H-covered Si(110) with one adatom bound to each topmost Si, etch step (*Si)SiF3 + HF(g) + NH3(g) → *SiH + NH3(g) + SiF4(g) (HF breaking the last Si-Si back bond, with NH3 as the proton's relay; once the site has reacted with 2 HF), 1.25 nm² cell
functional: r²SCAN+rVV10
remark: not checked against measurements; may include the relief of strain in an etched pit
reaction energy (from the separated reactants to the separated products): -2.60 eV
reaction energy (from the separated reactants to the adsorbed products, before desorption): -3.00 eV
desorption energy of both gaseous products: 0.41 eV

step from cyclo[C(C(CH$_3$)$_2$)CHCHC(CH$_2$)CHCH]* and O* (initial state) to cyclo[C(C(CH$_2$)(CH$_3$))CHCHC(CH$_2$)CHCH]* and OH* (final state) on the Ru(0001) facet
functional: rev-vdW-DF2
remark: not checked against measurements
reaction energy (each species adsorbed separately): 0.24 eV

reaction of an adsorbed hydrogen atom with TiCl$_4$* to produce surface-bound TiCl$_3$ and HCl species on the Si-terminated C49-TiSi$_2$(021) facet (unit cell with a < c < b)
functional: optB88-vdW//rev-vdW-DF2
remark: this method puts whole depositions too far uphill; the surface itself rearranges
reaction energy (each species adsorbed separately): 0.34 eV

OH-terminated amorphous Al$_2$O$_3$ (7.2 OH nm⁻²), reaction O-H* + Hf(MeCp)2Me2 → O-Hf(MeCp)2Me* + CH4 (Hf(MeCp)2Me2 = dimethylbis(methylcyclopentadienyl)hafnium), 2.22 nm² cell
functional: optB88-vdW//r²SCAN+rVV10
remark: not checked against measurements; one patch of a glass that a learned potential made; the slab has a lower form
reaction energy (from the separated reactants to the adsorbed products): -3.07 eV
reaction energy (from the separated reactants to the separated products): -2.78 eV
desorption energy of the gaseous product: 0.29 eV

MoO$_2$I$_2$* dissociation to MoOI$_2$* + O* at the (110) surface of molybdenum
functional: rev-vdW-DF2
remark: this method puts whole depositions too far uphill
reaction energy (each species adsorbed separately): -0.27 eV

clean (111) surface of copper, reaction Si(nBu)(OH)3 → C4H11O3Si* + H* (by C-H scission; Si(nBu)(OH)3 = butyltrihydroxysilane), 0.88 nm² cell
functional: RPBE//r²SCAN+rVV10
remark: not checked against measurements
reaction energy (from the separated reactants to the adsorbed products, with the surface annealed): 1.83 eV

AlI$_2$* → AlI* + I* on Al/Co-terminated CoAl(110)
functional: rev-vdW-DF2
remark: this method puts whole depositions too far uphill; a bond is so stretched that an adsorbate may be little more than its pieces
reaction energy (each species adsorbed separately): -0.16 eV

BHCl$_2$* dissociation to BCl$_2$* + H* at the (211) surface of rhodium
functional: optB88-vdW//rev-vdW-DF2
remark: not checked against measurements
reaction energy (each species adsorbed separately): -0.22 eV

reaction Al(CH3CH(CH2)CH3)* + H* → Al* + CH3CH(CH3)CH3* on Al-terminated RuAl(100)
functional: optB88-vdW//rev-vdW-DF2
remark: this method puts whole depositions too far uphill
reaction energy (each species adsorbed separately): -0.36 eV

clean (110) surface of tungsten, reaction [C2H3O2]* + Ru(tmm)(CO)3 → [C2H3O2]Ru(tmm)(CO)2* + CO (Ru(tmm)(CO)3 = tricarbonyl(trimethylenemethane)ruthenium) at a full inhibitor layer of acetic acid (bound by AcOH → C2H3O2* + ½ H2; 7.4 per nm²), less one molecule per cell,, 1.48 nm² cell
functional: rev-vdW-DF2//r²SCAN+rVV10
remark: not checked against measurements
reaction energy (from the separated reactants to the adsorbed products): 1.54 eV
reaction energy (from the separated reactants to the separated products): 1.66 eV

the reaction Ta(CH3NCH2)(N(CH3)2)* → Ta(N(CH3)2)* + CH3NCH2* on Al-terminated Al3Ta(110)
functional: optB88-vdW//rev-vdW-DF2
remark: this method puts whole depositions too far uphill
reaction energy (each species adsorbed separately): 1.31 eV

reaction Ir(acac)* + O* → Ir* + CH3C(O)2CHC(CH3)O* on Ir(111), acac: acetylacetonate
functional: rev-vdW-DF2
remark: this method puts whole depositions too far uphill
reaction energy (each species adsorbed separately): 0.69 eV

amorphous Si$_3$N$_4$, surface groups: 4.3 NH$_2$/nm² + 4.3 NH/nm², reaction N-H* + Ru(tmm)(CO)3 → N-Ru(CO)3(tmm·H)* (Ru(tmm)(CO)3 = tricarbonyl(trimethylenemethane)ruthenium) at a full inhibitor layer of acetic acid (bound by AcOH + NH2* → C2H3O2* + NH3; 4.3 per nm²), less one molecule per cell,, 1.16 nm² cell
functional: HSE06-D3(BJ)//r²SCAN+rVV10
remark: not checked against measurements; its edge-sharing tetrahedra may be unusually reactive; one patch of a glass that a learned potential made; the slab has a lower form
reaction energy (from the separated reactants to the adsorbed products): 0.59 eV

the reaction MoOBr* → MoO* + Br* on Si-terminated hexagonal MoSi2(10-11)
functional: r²SCAN+rVV10//rev-vdW-DF2
remark: this method puts whole depositions too far uphill; the surface itself rearranges
reaction energy (each species adsorbed separately): 0.27 eV

amorphous silicon nitride with 20 at.% incorporated H (SiN:H, simulated as Si$_{44}$N$_{62}$H$_{26}$), reaction Si-N + HF → Si-F + H-N of one molecule with one Si-N bond, at one 1.79 Å bond picked for a low transition state, with the attacked Si bonded to 1 H and 3 N, and the leaving N to 1 H and 2 Si at angles of 109° and 136° to the bond
functional: r²SCAN+rVV10
remark: this method missed its lab check on reaction energies; the glass is a bond-switching model; the molecule falls apart with no barrier
reaction energy (from the free gas and the empty glass, negative if favourable): -1.80 eV

H-passivated Si(001)-(2×1) with −3.0% biaxial in-plane strain, reaction Ge (second layer) + Si (top layer) → Ge (top layer) + Si (second layer) (direct exchange between the top two layers; the two bonded atoms swap places directly, with no adatom or vacancy to help), 2.22 nm² cell
functional: RPBE//r²SCAN+rVV10
remark: not checked against measurements
reaction energy: 0.06 eV